First-principles data

crystal, system, functional, remark, result
amorphous InGaZnO4 (cooled at 3 K/ps), "Ga atom (with a share of the trapped electrons; neighbours O at 1.89, 1.91 and 1.95 Å; nearest metal Ga at 2.57 Å; 1.49 Å from the defect) at an O vacancy (charge 0; the missing O was bonded to 1 In and 2 Ga; nearest metals Ga at 1.5 Å, Ga at 1.7 Å, In at 2.4 Å, In at 3.2 Å and Ga at 3.6 Å)", r2SCAN, a learned potential made the glass, excess s-electron population in the atomic sphere over that of the same atom in the absence of the defect 0.09
amorphous SiO2 with 4.1 OH per nm², "reaction O-[C6H15Si]* + Hf(NMe2)4 → O-Hf(NMe2)3* + [C6H15Si]NMe2 (Hf(NMe2)4 = tetrakis(dimethylamido)hafnium) at a full inhibitor layer of butyl(dimethylamino)dimethylsilane (bound by SiMe2(nBu)(NMe2) + H* → SiC6H15* + C2H7N; 2.1 per nm²), 1.45 nm² cell, gas at 10 Pa", transition-state theory on optB88-vdW//r2SCAN+rVV10, "not checked against measurements; from a constrained structure, not a true saddle; one patch of a glass that a learned potential made; the slab has a lower form; the true top may be higher; with estimated vibrations", log10 of the forward rate constant from the adsorbed state (s⁻¹) at 250 °C -9.7